Ag2O3 (Fdd2, orthorhombic), neutral O vacancy (2-fold site), 30-atom simulation cell, Ag-rich chemical potentials
functional: DFT-PBE
E_f: 0.28 eV

HfZrGeSnO8 (I-4), neutral Li interstitial, 24-atom cell, from the pure elements
functional: rev-vdW-DF2
remark: doubtful: it includes the strain energy of another functional's geometry
E_f: 0.70 eV

AlAuO12Sb4 (P2/m, monoclinic), neutral Sb vacancy (site 1 of 2), 36-site supercell, all Δμ = 0 relative to the elemental phases
functional: DFT-PBE
remark: doubtful
E_f: 5.04 eV

S2Sr (I4/mcm, tetragonal), neutral S vacancy, 24-atom simulation cell, S-rich chemical potentials
functional: DFT (LDA)
remark: doubtful: it includes the strain energy of another functional's geometry
E_f: 1.69 eV

wurtzite AlN (P63mc), neutral N interstitial, 48-atom cell, Al-rich
functional: DFT-r2SCAN
E_f: 8.20 eV

Na4O3Sn (P1, triclinic), neutral Na vacancy (site 4 of 4), 32-site supercell, all Δμ = 0 relative to the elemental phases
functional: PBE+D3(BJ)
remark: doubtful: it includes the strain energy of another functional's geometry
E_f: 2.29 eV

In2Ga2AlP5 (Cm), neutral In-on-Ga antisite (site 1 of 2), 30-atom cell, from the pure elements
functional: DFT-PBEsol
E_f: 0.32 eV

Cl4NRe (I4, tetragonal), neutral O at an interstitial site, 24-site supercell, all Δμ = 0 relative to the elemental phases
functional: SevenNet-0 (machine-learned potential)
remark: doubtful: it includes the strain energy of another functional's geometry
E_f: 0.64 eV

LuBa2Cu3O6 (P4/mmm), neutral Cu vacancy (4-fold site), 48-atom cell, from the pure elements
functional: r2SCAN+rVV10
remark: doubtful: it includes the strain energy of another functional's geometry
E_f: 1.23 eV

NbWMo2S8 (Pmm2), neutral W interstitial, 24-atom cell, from the pure elements
functional: optB88-vdW
remark: doubtful: it includes the strain energy of another functional's geometry
E_f: 1.49 eV

As2BiHf3Ru3 (P3, trigonal), neutral As vacancy (next to 6 Hf and 3 Ru), 27-site supercell, all Δμ = 0 relative to the elemental phases
functional: DFT-PBEsol
E_f: 2.98 eV

CInScTa (P-6m2, hexagonal), neutral In vacancy (next to 6 In and 6 Ta), 32-site supercell, all Δμ = 0 relative to the elemental phases
functional: PET-OMat-S (machine-learned potential)
E_f: 2.21 eV

ordered In0.8Al0.2As0.2P0.8 (Cm, monoclinic), neutral Al-on-P antisite defect (site 1 of 4), 30-site supercell, all Δμ = 0 relative to the elemental phases
functional: SevenNet-l3i5 (machine-learned potential)
E_f: 2.31 eV

PdZn (R-3m, rhombohedral), neutral C at an interstitial site, 32-atom simulation cell, Pd-rich chemical potentials
functional: PET-OMAD-S (machine-learned potential)
E_f: 3.05 eV

AlNZr2 (P6_3/mmc, hexagonal), neutral Zr vacancy, 32-site supercell, all Δμ = 0 relative to the elemental phases
functional: DFT-PBEsol
remark: doubtful: it includes the strain energy of another functional's geometry
E_f: 3.92 eV

L12 Cu3Ag (Pm-3m), neutral Cu-on-Ag antisite, 32-atom cell, Ag-rich
functional: PET-OMAD-S (machine-learned potential)
E_f: -0.30 eV

GaAlO3 (R-3), neutral Al-on-Ga antisite, 40-atom cell, from the pure elements
functional: DFT-r2SCAN
E_f: -3.01 eV

LaRhGe3 (Fmm2), neutral Ge vacancy (4-fold site), under +1.2% of biaxial strain in the (110) plane (on the ordered crystal's own axes), 25-atom cell, from the pure elements
functional: PET-OMAD-S (machine-learned potential)
E_f: 1.72 eV

HgZn2Sn3P6 (P-4m2), neutral Sn vacancy (site 2 of 2), 24-atom cell, from the pure elements
functional: DFT-PBEsol
remark: doubtful: it includes the strain energy of another functional's geometry
E_f: 4.42 eV

Ca6PbSr (P4/mmm, tetragonal), neutral Pb vacancy, 32-site supercell, all Δμ = 0 relative to the elemental phases
functional: PET-OMat-S (machine-learned potential)
E_f: 2.33 eV

orthorhombic MgSiN2 (Pna21), neutral Mg interstitial, 32-atom cell, from the pure elements
functional: DFT-PBE
remark: doubtful: it includes the strain energy of another functional's geometry
E_f: 7.73 eV

GeSi5 (P3m1, trigonal), neutral native Ge interstitial, 36-atom simulation cell, Ge-rich chemical potentials
functional: DFT-PBEsol
remark: doubtful: it includes the strain energy of another functional's geometry
E_f: 2.64 eV

YSc2Al3N6 (C2/m), neutral Y-on-Sc antisite, 36-atom cell, from the pure elements
functional: vdW-DF
remark: doubtful: it includes the strain energy of another functional's geometry
E_f: 1.60 eV

Ru2Si2Y (I4/mmm, tetragonal), neutral Y-on-Ru antisite defect, 25-site supercell, all Δμ = 0 relative to the elemental phases
functional: DFT-r2SCAN
E_f: 3.49 eV

CSi (Cm, monoclinic), neutral C vacancy (next to 3 C), 30-atom simulation cell, Si-rich chemical potentials
functional: DFT-PBE
E_f: 1.35 eV

ordered TiSi0.5Ge0.5 (Pmmm, orthorhombic), neutral Ti vacancy (site 2 of 2), -1.2% biaxial epitaxial strain on (100) (ordered-phase indexing), 32-atom simulation cell, elemental phases as reference
functional: DFT-r2SCAN
remark: doubtful: it includes the strain energy of another functional's geometry
E_f: 1.89 eV

CdGeH2O4 (Pm, monoclinic), neutral Cd vacancy, 32-site supercell, all Δμ = 0 relative to the elemental phases
functional: DFT-PBEsol
E_f: 4.51 eV

Ge6Sc5Ta5 (Pm, monoclinic), neutral Ta vacancy (site 1 of 4), 32-site supercell, all Δμ = 0 relative to the elemental phases
functional: PET-OMAD-S (machine-learned potential)
E_f: 1.81 eV

ordered LiTa0.5Nb0.5O3 (R3, rhombohedral), neutral Nb vacancy, 40-site supercell, all Δμ = 0 relative to the elemental phases
functional: DFT-PBEsol
E_f: 17.89 eV

Se2Si (Ibam, orthorhombic), neutral native Se interstitial, 48-atom simulation cell, Si-rich chemical potentials
functional: DFT (LDA)
E_f: 1.30 eV

SnGe2Si5 (R3m), neutral Si interstitial, 32-atom cell, from the pure elements
functional: MACE-MPA-0 (machine-learned potential)
E_f: 2.55 eV

AsGa6P3Sb2 (P1, triclinic), neutral As-on-Sb antisite defect, 48-site supercell, all Δμ = 0 relative to the elemental phases
functional: MACE-MPA-0 (machine-learned potential)
E_f: -0.52 eV